Within transition-state theory on r2SCAN+rVV10, the reaction [C6H6N]* + InMe3 → Me* + [C6H6N]InMe2 (InMe3 = trimethylindium) at a full inhibitor layer of aniline (bound by aniline + OH* → C6H6N* + H2O; 4.2 per nm²), less one molecule per cell, on amorphous HfO2 with 6.7 OH per nm² (1.19 nm² cell, gas at 10 Pa) (remark: not checked against measurements; from a constrained structure, not a true saddle; one patch of a glass that a learned potential made; the products lie above the transition state; with estimated vibrations) is found to have a log10 of the pre-exponential factor for the reaction from the adsorbed state in s⁻¹ at 250 °C of 9.6 and a log10 of the forward rate constant from the adsorbed state (s⁻¹) at 250 °C of 0.1. Within transition-state theory on r2SCAN+rVV10, the reaction Ru(acac)2(CO)2 → Ru(acac)(CO)2* + acac* (Ru(acac)2(CO)2 = bis(acetylacetonato)dicarbonylruthenium) at a full inhibitor layer of butanethiol (bound by BuSH → C4H9S* + ½ H2; 5.7 per nm²) on clean Ru(0001) (supercell area 1.57 nm², p_gas = 10 Pa) (remark: not checked against measurements; a structure isn't fully relaxed; a surface atom is drawn up, over an unknown barrier; from a constrained structure, not a true saddle; with estimated vibrations) is found to have a log10 of the pre-exponential factor for the reaction from the adsorbed state in s⁻¹ at 250 °C of 11.4 and a log10 of the forward rate constant from the adsorbed state (s⁻¹) at 250 °C of -61.8. Within transition-state theory on r2SCAN+rVV10, the reaction Ru(EtCp)2 → Ru(EtCp)* + EtCp* (Ru(EtCp)2 = bis(ethylcyclopentadienyl)ruthenium) at a full inhibitor layer of 1-hexene (bound by BuCHCH2 → C6H11* + ½ H2; 2.7 per nm²), less one molecule per cell, on bare Cu(111) (1.48 nm² cell, gas at 10 Pa) (remark: not checked against measurements; from a constrained structure, not a true saddle; the inhibitors move aside, over an unknown barrier; with estimated vibrations) is found to have a log10 of the pre-exponential factor for the reaction from the adsorbed state in s⁻¹ at 250 °C of 13.9 and a log10 of the forward rate constant from the adsorbed state (s⁻¹) at 250 °C of -3.4.